rhombohedral Pb2Ni3S2 in R-3m | PET-OMAD-S (machine-learned potential) | VRH shear modulus G 24.30 GPa | Young's modulus (Voigt–Reuss–Hill average) 64.98 GPa | second-order elastic constant C11 90.37 GPa | second-order elastic constant C12 55.12 GPa | second-order elastic constant C13 51.31 GPa | second-order elastic constant C33 101.7 GPa
w-boron nitride in P63mc, 16 GPa | PBEsol | VRH shear modulus G 414.9 GPa | Young's modulus (Voigt–Reuss–Hill average) 949.1 GPa | second-order elastic constant C11 1048 GPa | second-order elastic constant C12 184.0 GPa | second-order elastic constant C13 89.52 GPa; vs experiment: BN (cubic, F-43m) at ambient pressure: shear modulus = 409 GPa; BN (hexagonal, P63/mmc): Young's modulus = 85.22 GPa (ceramic, 297 K, hot-pressed, 97% BN, parallel to molding pressure)
rhombohedral ZnK4As2 in R-3m | PET-OMAD-S (machine-learned potential) | VRH shear modulus G 6.31 GPa | Young's modulus (Voigt–Reuss–Hill average) 16.67 GPa | second-order elastic constant C11 27.39 GPa | second-order elastic constant C12 9.34 GPa | second-order elastic constant C13 7.18 GPa | second-order elastic constant C33 37.51 GPa
hexagonal HfNb2C in P63/mmc | PET-MAD-S 1.6 (machine-learned potential) | VRH shear modulus G 49.39 GPa | Young's modulus (Voigt–Reuss–Hill average) 134.2 GPa | second-order elastic constant C11 243.6 GPa | second-order elastic constant C12 136.6 GPa | second-order elastic constant C13 96.73 GPa | second-order elastic constant C33 278.3 GPa